DFT results

SCAN gives MoWN2 (P3m1) (ordered P3m1 structure with 6% unlike-atom pairs) (remark: doubtful: it includes the strain energy of another functional's geometry) an energy relative to the P3m1 ordering with 12% unlike pairs of 3.317 meV/atom.